According to DFT (r2SCAN), a Zn atom (with a share of the trapped electrons; neighbours O at 1.95, 1.95 and 2.03 Å; nearest metal Zn at 2.69 Å; 2.57 Å from the defect) at interstitial H (charge -1; as a hydroxyl; nearest metals Zn at 2.4 Å, Zn at 2.6 Å, Zn at 2.7 Å, Zn at 2.9 Å and Zn at 3.0 Å) in indium zinc oxide (amorphous, 1 In per 5 Zn) (remark: not checked against measurements; a learned potential made the glass; it may ionize in a larger cell; metals trap two of the electrons, and in HSE06 such forms are almost never as stable as charge +1; without the cell's charged background, about 0.2 eV higher per unit of positive charge; with the core hole its sign may differ) has an initial-state Zn 1s binding-energy shift (relative to its element's mean in the defect-free film) of 0.46 eV and an initial-state Zn 1s binding-energy shift (relative to the same atom without the defect) of 0.94 eV.
At the DFT (r2SCAN) level, a Zn atom (bonded to 4 O; 3.19 Å from the defect) at interstitial H (charge -1; as H on metal; nearest metals In at 1.8 Å, Zn at 2.5 Å, Zn at 2.6 Å, Zn at 2.7 Å and Zn at 3.2 Å) in indium zinc oxide (amorphous, 1 In per 3 Zn) (remark: not checked against measurements; a learned potential made the glass; usually not the lowest form at this charge; without the cell's charged background, about 0.2 eV higher per unit of positive charge; with the core hole its sign may differ) shows an initial-state Zn 1s binding-energy shift (relative to its element's mean in the defect-free film) of 0.28 eV and an initial-state Zn 1s binding-energy shift (relative to the same atom without the defect) of -0.10 eV.
According to DFT (r2SCAN), a Zn atom (bonded to 4 O; to 5 O without the defect; 2.28 Å from the defect) at an O vacancy (charge +2; the missing O was bonded to 2 Ga and 2 Zn; nearest metals Ga at 1.9 Å, Zn at 2.2 Å, Zn at 2.3 Å, Ga at 3.3 Å and Zn at 3.6 Å) in gallium zinc oxide (amorphous, 1 Ga per 1 Zn) (remark: not checked against measurements; a learned potential made the glass; includes a lasting rearrangement of the glass; without the cell's charged background, about 0.2 eV higher per unit of positive charge; with the core hole its sign may differ) has an initial-state Zn 1s binding-energy shift (relative to its element's mean in the defect-free film) of 0.08 eV and an initial-state Zn 1s binding-energy shift (relative to the same atom without the defect) of 0.30 eV.
According to DFT (r2SCAN), a Zn atom (neighbours O at 1.96, 1.99, 2.04 and 2.17 Å; nearest metal Zn at 3.00 Å; 2.27 Å from the defect) at interstitial H (charge +1; as a hydroxyl; nearest metals Zn at 2.3 Å, Zn at 2.5 Å, Ga at 2.6 Å, Zn at 2.8 Å and Zn at 2.9 Å) in gallium zinc oxide (amorphous, 1 Ga per 2 Zn) (remark: not checked against measurements; a learned potential made the glass; without the cell's charged background, about 0.2 eV higher per unit of positive charge; with the core hole its sign may differ) has an initial-state Zn 1s binding-energy shift (relative to its element's mean in the defect-free film) of 0.16 eV and an initial-state Zn 1s binding-energy shift (relative to the same atom without the defect) of 0.72 eV.